Computed values

[transition-state theory with Eckart tunneling on PW6B95-D3(BJ)//ωB97X-D3(BJ)] gas-phase oxidative addition Ru(C2H5)Cp(CO) + H2 → RuH2(C2H5)Cp(CO) (remark: the same calculation in ωB97M-V missed its lab check on rates; part of the path wasn't followed, so the barrier may be higher; a lower saddle may exist; one step's saddle wasn't found in DFT; may be far slower at low pressure): log10 of the rate constant in cm³ molecule⁻¹ s⁻¹ (100 °C, high-pressure limit) = -18.7, log10 of the rate constant in cm³ molecule⁻¹ s⁻¹ (200 °C, high-pressure limit) = -16.8, log10 of the rate constant in cm³ molecule⁻¹ s⁻¹ (300 °C, high-pressure limit) = -15.6, log10 of the rate constant in cm³ molecule⁻¹ s⁻¹ (400 °C, high-pressure limit) = -14.7